Simulation summary

Q: What does PET-OMat-S (machine-learned potential) give for AgZnIn2 (#38)?
A: The E_f is 0.01 eV/atom.

Q: What does DFT (PBEsol) give for Zr3VCN (#44)?
A: The E_f is -0.88 eV/atom.

Q: What does DFT (PBEsol) give for BaSr3O4 (Cmmm)?
A: The E_f is -2.74 eV/atom.

Task: estimate the DFT (r2SCAN) result for ordered In0.25Ga0.5Al0.25Sb (#25).
Answer: E_f -0.23 eV/atom

Q: What does DFT (r2SCAN) give for In3P2As (#31)?
A: The E_f is -0.38 eV/atom.

Q: What does DFT (r2SCAN) give for AgIn2SbS2 (#119)?
A: The E_f is -0.39 eV/atom.

Q: What does DFT-LDA give for LiYPtSi (#216)?
A: The E_f is -0.88 eV/atom.

Q: What does WC give for Ag2InBO4 (I-4)?
A: The E_f is -1.20 eV/atom.

Task: estimate the OFR2 result for gamma′-Fe3PtN.
Answer: E_f -0.22 eV/atom

Q: What does r2SCAN+D3(BJ) give for GeSn2S6 (#148)?
A: The E_f is -0.51 eV/atom.

Q: What does WC give for CsLiCdS2 (I-4m2) (remark: doubtful: it includes the strain energy of another functional's geometry)?
A: The E_f is -1.10 eV/atom.

Q: What does DFT (PBEsol) give for ordered Cd0.5Mg0.5S0.75Se0.25 (#38)?
A: The E_f is -0.99 eV/atom.

Q: What does DFT-LDA give for RuMnTe4 (#10) (remark: doubtful: it includes the strain energy of another functional's geometry)?
A: The E_f is -0.07 eV/atom.

Q: What does DFT (r2SCAN) give for Al2B (#194) (remark: doubtful: it includes the strain energy of another functional's geometry)?
A: The E_f is 0.19 eV/atom.

Q: What does MACE-MPA-0 (machine-learned potential) give for Al5As3Sb2 (R3m)?
A: The E_f is -0.32 eV/atom.

Task: estimate the MS-B86bl result for SrMgAu2 (#123).
Answer: E_f -0.63 eV/atom

Task: estimate the SevenNet-l3i5 (machine-learned potential) result for ScPd5As (#123).
Answer: E_f -0.71 eV/atom

Task: estimate the hybrid DFT (HSE06) result for Bi2CrInO6 (#146).
Answer: E_f -1.49 eV/atom

Q: What does DFT-LDA give for YScCu2Ge2 (#156)?
A: The E_f is -0.75 eV/atom.

Q: What does DFT-LDA give for ordered Sr0.5Ca0.5O2 (#13) (remark: doubtful: it includes the strain energy of another functional's geometry)?
A: The E_f is -2.30 eV/atom.

Task: estimate the DFT (r2SCAN) result for Al3N2P (#44).
Answer: E_f -1.15 eV/atom

Q: What does BLYP give for CaInGe (#156) (remark: doubtful: it includes the strain energy of another functional's geometry)?
A: The E_f is -0.38 eV/atom.

Task: estimate the WC result for ScIn3Te6 (R3) (remark: doubtful: it includes the strain energy of another functional's geometry).
Answer: E_f -0.43 eV/atom

Task: estimate the DFT (r2SCAN) result for Na2PtI6 (#148) (remark: doubtful: it includes the strain energy of another functional's geometry).
Answer: E_f -0.92 eV/atom